solid Ca(C13H22N)2 (C13H22N has SMILES Cc1c(C)c(CCN(C)C)[c-](C)c1C), molecular crystal, sp. gr. R-3c, Z(primitive) = 6, assumed isotypic with the Ba analogue
functional: rev-vdW-DF2
remark: this method missed its lab check on differences between like compounds; this functional's sublimation energies depend on the pseudopotentials
static energy of sublimation ΔE_sub, phonons and molecular vibrations excluded: 157.5 kJ/mol
ΔH_subl at 298 K (est., static energy less 2RT): 152.6 kJ/mol
negative of the intermolecular lattice energy: 161.6 kJ/mol
molecular relaxation energy (gas-phase minimum minus isolated molecule at its crystal geometry): -4.1 kJ/mol

2H-MoS2 in P63/mmc, Se on S's site next to interstitial H, 2H polytype, at the measured lattice, charge 0, C1 symmetry, local vibrational mode: the highest of 3, mainly a stretch of S-H
functional: RPBE
harmonic vibrational wavenumber: 1937 cm⁻¹

reaction EtCpH* → (EtCp)* + H* on Al-terminated Ni2Al3(10-11), EtCpH: 1-ethylcyclopentadiene
functional: harmonic transition-state theory on rev-vdW-DF2
remark: this method missed its lab check on barriers
base-10 logarithm of the forward reaction rate constant in s⁻¹ at 200 °C: 8.5
base-10 logarithm of the forward reaction rate constant in s⁻¹ at 300 °C: 9.4
base-10 logarithm of the forward reaction rate constant in s⁻¹ at 400 °C: 10.1
log₁₀(k_−1/s⁻¹), reverse step, per site with θ = 1 for each reacting adsorbate, T = 300 °C: 5.6
log10 of the reactive uptake coefficient per gas-surface collision at T = 300 °C: 0.0

Ge at a Σ = 7 (0001) twist boundary in hcp Ru, A = 1.33 nm² per solute
functional: DFT (r2SCAN)
remark: only its sign was checked against measurements
solute-induced change in the work of separation per solute atom in the Rice-Wang model, lowest-energy site on either fracture surface (negative = embrittling): -1.01 eV
ΔW_sep per unit area with the solute on its preferred fracture surface, at the most stable site: -0.12 J/m²

InN, Ar interstitial, using elemental reference phases for the atomic chemical potentials
functional: hybrid DFT (HSE06)
remark: an unsure finite-size correction; a lower state may be missing; not checked against measurements
defect formation energy at mid-gap: 6.39 eV
lowest-formation-energy charge state at midgap: 0.00 e
defect formation energy of the 0 charge state for EF at the valence band edge: 6.39 eV

interstitial Zn atom in the vicinity of the a-HfO2/a-InGaZn4O7 interface, 7.1 Å into the amorphous InGaZn4O7 from interface 2, bonded to 4 O + 1 Zn at charge +2, Fermi level at the VBM of amorphous InGaZn4O7, against hcp Zn
functional: DFT (r2SCAN)
remark: one site in one model; not checked against measurements
formation energy of the defect with charge q = +2: -3.22 eV

adsorbed Si2H6 on Me-amd-precovered (3.2 nm⁻²) Co/Si-terminated CoSi(100), 1.56 nm² cell, Me-amd: N,N'-dimethylacetamidinate
functional: rev-vdW-DF2
remark: this method missed its lab check on clean surfaces; it may split as it lands; an adsorbed state may be short-lived; the layer has a lower arrangement that the search missed; the clean surface's cell may differ in width
weakening of adsorption relative to the clean surface (positive if weaker): 1.29 eV

amorphous 1:4:1 indium-gallium-zinc oxide, O atom (bonded to 3 Ga; 3.78 Å from the defect) at an O vacancy holding one H (charge -1; as H on metal; the missing O was bonded to 1 In and 2 Ga; nearest metals Ga at 1.8 Å, Ga at 2.0 Å, In at 2.5 Å, Zn at 3.3 Å and Ga at 3.4 Å)
functional: DFT (r2SCAN)
remark: not checked against measurements; a learned potential made the glass; it may ionize in a larger cell; metals trap two of the electrons, and in HSE06 such forms are almost never as stable as charge +1; without the cell's charged background, about 0.2 eV higher per unit of positive charge; with the core hole its sign may differ
initial-state chemical shift of the O 1s binding energy from its mean in the defect-free film: -0.73 eV
change in the atom's initial-state O 1s binding energy on introducing the defect: 0.02 eV

wurtzite GaN in P63mc, Mn on Ga's site next to O on N's site, charge +1, spin 2, about Cs symmetry
functional: PBEsol on HSE06 geometries
summed spin population Σρ(Ga): 0.13 electrons
summed spin population Σρ(Mn): 3.60 electrons
summed spin population Σρ(N): 0.18 electrons
summed spin population Σρ(O): 0.09 electrons

amorphous 5:1:3 indium-gallium-zinc oxide, In atom (with a share of the trapped electrons; neighbours O at 2.07, 2.20, 2.30 and 2.44 Å; nearest metal In at 2.90 Å; 1.64 Å from the defect) at an O vacancy with one H 2.5 Å away (charge -1; as H on metal; the missing O was bonded to 3 In and 1 Zn; the metals nearest to the vacant site are In at 1.6 Å, In at 1.8 Å, Zn at 2.7 Å, In at 2.7 Å and In at 3.3 Å)
functional: DFT (r2SCAN)
remark: not checked against measurements; a learned potential made the glass; metals trap two of the electrons, and in HSE06 such forms are almost never as stable as charge +1; without the cell's charged background, about 0.2 eV higher per unit of positive charge; with the core hole its sign may differ
initial-state chemical shift of the In 1s binding energy from its mean in the defect-free film: 0.46 eV
change in the atom's initial-state In 1s binding energy on introducing the defect: 0.21 eV

MgO, Pb on the Mg site, q = +2, defect density 1×10²⁰ cm⁻³, without phonon-carrier scattering
functional: r²SCAN + T-matrix and Boltzmann transport
remark: this method missed its lab check on dopants that give free carriers; the defect's scattering is probably a little low
lattice thermal conductivity κL at 200 K: 45.3 W/m-K
lattice thermal conductivity κL at 400 K: 27.2 W/m-K
lattice thermal conductivity κL at 600 K: 18.8 W/m-K

grain boundary diffusion of Mo along the Σ5 (310)[001] symmetric tilt grain boundary in fcc Rh
functional: RPBE
remark: the same calculation in r2SCAN missed its lab check
activation energy for diffusion along [001] (including any defect formation energy): 1.45 eV
activation energy for diffusion along [1-30] (including any defect formation energy): 1.64 eV
change in diffusion activation energy from bulk to boundary (direction of lowest activation energy): -2.23 eV
effective boundary activation energy with segregation, Qgb + E_seg, minus the bulk activation energy (lowest-Q direction): -2.41 eV

lone Ni adatom at a square-microfaceted A step on Pd(111)
functional: transition-state theory on RPBE with PBEsol's prefactor
remark: the same calculation in r2SCAN+rVV10 missed its lab check on barriers; the slab's magnetism may be an artefact
per-path rate constant for hopping along the foot of the step at 25 °C: 24000 s⁻¹
per-path rate constant for hopping along the foot of the step at 100 °C: 1.1e+06 s⁻¹
per-path rate constant for hopping along the foot of the step at 250 °C: 9.2e+07 s⁻¹
per-path rate constant for hopping along the foot of the step at 400 °C: 1.1e+09 s⁻¹

the transition state of the gas-phase insertion RuCl2(CO)3 + SiF2 → Ru(SiClF2)Cl(CO)3, singlet path, step 2 of 2
functional: ωB97X-V
absolute value of the imaginary frequency: 47 cm⁻¹
q_Hirshfeld (first reactant fragment): 0.03 e

gas-phase proton-transfer reaction TaH(CH3)2Cl2 + H2 → TaH2(CH3)Cl2 + CH4
functional: ωB97M-V//ωB97X-D3(BJ)
remark: this method missed its lab check on transition metals' reaction enthalpies
reaction enthalpy ΔHr (298 K): -9.3 kJ/mol
Gibbs free energy of the products relative to the reactants at 100 °C and 1 bar: -16.0 kJ/mol
Gibbs free energy of the products relative to the reactants at 200 °C and 1 bar: -17.3 kJ/mol
Gibbs free energy of the products relative to the reactants at 300 °C and 1 bar: -18.2 kJ/mol
Gibbs free energy of the products relative to the reactants at 400 °C and 1 bar: -18.8 kJ/mol

Ta2N in #162, one He atom captured by the Ta monovacancy, He in 3-fold N coordination
functional: PBEsol on rescaled r²SCAN geometries
remark: not checked against measurements
ZPE-uncorrected E_bind(He_i–vacancy) with attraction taken as positive: 3.63 eV
trapping energy of interstitial helium at the vacancy (positive if trapping is favourable, including r2SCAN zero-point energy): 3.64 eV